formula, system, theory, remark, result
pristine In₀.₅Ga₀.₅As(110), "surface As atom (bonded to 2 Ga and In, and to O of the adsorbate; 0.6 Å below the adsorbate-free surface's top heavy atom) beside intact adsorbed O3, 0.69 nm⁻² coverage", r2SCAN+rVV10, "the alloy is an ordered stand-in; at best metastable, as a reacted form is lower", As-Ga bond length (min) 2.49 angstrom; maximum As–Ga bond length 2.50 angstrom; As-In bond distance 2.68 angstrom; distance from surface As to the bonded O atom of the adsorbate 1.85 angstrom
bare GaAs(110), "surface As atom (bonded to 3 Ga, and to F of the adsorbate; 0.4 Å below the adsorbate-free surface's top heavy atom) beside reacted F2 (split into F (on As) and F (on Ga)), coverage 0.74 per nm²", r2SCAN+rVV10, other products may be lower, As-Ga bond length (min) 2.45 angstrom; maximum As–Ga bond length 2.56 angstrom; distance from surface As to the bonded F atom of the adsorbate 1.77 angstrom